Q: What does hybrid DFT (HSE06) give for Be3CaF8 [C2, no. 5]?
A: The calculated E_gap is 9.52 eV.